Computed values

r²SCAN run on BiRhY₄ (P2₁/m, No. 11) finished: J_s = 0.022 T, Fermi-level spin polarization = -4 %
r²SCAN run on In₅PdS₈ (F-43m, No. 216) finished: J_s = 0.037 T, Fermi-level spin polarization = -99 %
r²SCAN run on Al₂ZnCr (P4/mmm, No. 123) finished: J_s = 0.59 T, Fermi-level spin polarization = 10 %
r²SCAN+U run on UEuLiF₈ (I-4, No. 82) finished: J_s = 0.60 T, Fermi-level spin polarization = 100 %